Computed values

Compound	Space group	Case	Theory	Remark	Result
In3Ga2Te5	I4/mmm	(110) face, 9.1 Å thick film	PBEsol	doubtful	density of states within about 0.2 eV of the Fermi level 0.438 states/eV per atom
HfTiSi4	Pmma	(110) face, 7.6 Å thick film	PBEsol	-	density of states within about 0.2 eV of the Fermi level 0.410 states/eV per atom
MgScRhPd	-	(110) film, about 11 Å thick, with Ag for the outermost Mg	HISS	-	density of states within about 0.2 eV of the Fermi level 0.340 states/eV per atom
La2PdIn2	C2/m	(001) face, 11.3 Å thick film	r2SCAN+SOC	-	density of states within about 0.2 eV of the Fermi level 0.899 states/eV per atom
V8Co	I4/mmm	(110) face, 12.3 Å thick film	HSE06	-	density of states within about 0.2 eV of the Fermi level 0.735 states/eV per atom
Ti2ZnAl3	Cmmm	(100) face, 5.8 Å thick film	vdW-DF3-opt1	-	density of states within about 0.2 eV of the Fermi level 0.827 states/eV per atom
CeRuSi3	I4mm	(100) face, 6.2 Å thick film	PBEsol	-	density of states within about 0.2 eV of the Fermi level 1.700 states/eV per atom
SrAl2H2	-	(11-20) surface slab, thickness ≈ 14 Å, Cl substituted for the outermost H	v2-sregTM	-	density of states within about 0.2 eV of the Fermi level 0.194 states/eV per atom
Hf3Cu	P4/mmm	-	rVV10	-	density of states within about 0.2 eV of the Fermi level 0.861 states/eV per atom; mean Fermi velocity 2.658 10⁵ m/s
BaSc2S3	P-3m1	(11-20) face, 5.7 Å thick film	r2SCAN+SOC	-	density of states within about 0.2 eV of the Fermi level 0.443 states/eV per atom
CaRhIrSn2	P4/nmm	(100) face, 8.8 Å thick film	HSE06	-	density of states within about 0.2 eV of the Fermi level 0.284 states/eV per atom
In3Se	R-3m	(10-10) face, 3.4 Å thick film	r2SCAN	doubtful	density of states within about 0.2 eV of the Fermi level 0.328 states/eV per atom
NbWMo4	Cmm2	(100) face, 4.7 Å thick film	PBEsol	-	density of states within about 0.2 eV of the Fermi level 1.146 states/eV per atom
Y2SnN	R-3m	(11-20) face, 5.2 Å thick film	mBEEF	-	density of states within about 0.2 eV of the Fermi level 0.791 states/eV per atom
Y4SnTe4	C2/m	(010) face, 6.4 Å thick film	r2SCAN	-	density of states within about 0.2 eV of the Fermi level 0.517 states/eV per atom
Sc5IrZn4	P4/mmm	(101) surface, 12.8 Å film	r2SCAN+rVV10	-	density of states within about 0.2 eV of the Fermi level 0.703 states/eV per atom
Y2ZnIn	Fm-3m	(110) face, 7.7 Å thick film	LDA	doubtful	density of states within about 0.2 eV of the Fermi level 0.903 states/eV per atom
Sc5Pd4Zn	P4/mmm	-	BEEF-vdW	-	density of states within about 0.2 eV of the Fermi level 0.784 states/eV per atom
Ni3Cu	C2/m	(010) face, 4.9 Å thick film	HSE06	doubtful: the run may have ended in a false, metastable or unconverged electronic or spin state	density of states within about 0.2 eV of the Fermi level 0.273 states/eV per atom; spin polarisation near the Fermi level 12.06 %; largest spin moment on one atom 1.056 μB
LaRuSn3	I4mm	(100) face, 7.1 Å thick film	r2SCAN+SOC	-	density of states within about 0.2 eV of the Fermi level 0.695 states/eV per atom
YIr4Ga6	I-42m	(001) face, 4.6 Å thick film	HISS	-	density of states within about 0.2 eV of the Fermi level 0.513 states/eV per atom
Mg3Y3Au2Cu	P-62m	(10-10) face, 19.6 Å thick film	WC	-	density of states within about 0.2 eV of the Fermi level 0.863 states/eV per atom
ThNiAl	P-62m	(10-10) face, 6.0 Å thick film	MGGAC	-	density of states within about 0.2 eV of the Fermi level 0.741 states/eV per atom
Mo3Al8	C2/m	(100) face, 9.0 Å thick film	PBEsol	-	density of states within about 0.2 eV of the Fermi level 0.602 states/eV per atom
Zr2ZnIn	I4/mmm	(100) surface, 10.8 Å film	HSE06	-	density of states within about 0.2 eV of the Fermi level 0.752 states/eV per atom
HfNi2Ga	Fm-3m	(110) surface, 8.5 Å film	r2SCAN	-	density of states within about 0.2 eV of the Fermi level 0.571 states/eV per atom
ScAgCuIn	F-43m	(110) face, 11.5 Å thick film	PBEsol	-	density of states within about 0.2 eV of the Fermi level 0.552 states/eV per atom
Sc2SnN	R-3m	(11-20) face, 4.9 Å thick film	optB88-vdW	-	density of states within about 0.2 eV of the Fermi level 1.060 states/eV per atom
MgRh2Al	P4/mmm	(110) face, 4.2 Å thick film	HSE06	-	density of states within about 0.2 eV of the Fermi level 0.376 states/eV per atom
Y2AsSb	P6_3/mmc	(11-20) face, 10.4 Å thick film	vdW-DF-cx	-	density of states within about 0.2 eV of the Fermi level 0.318 states/eV per atom
SrPdMnGe2	I-4m2	(100) face, 4.3 Å thick film	LDA+SOC	-	density of states within about 0.2 eV of the Fermi level 0.676 states/eV per atom; largest spin moment on one atom 3.290 μB; largest orbital moment on one atom, in size 0.022 μB
PdNi2Al3	P4/mmm	(110) face, 4.1 Å thick film	HSE03	-	density of states within about 0.2 eV of the Fermi level 0.450 states/eV per atom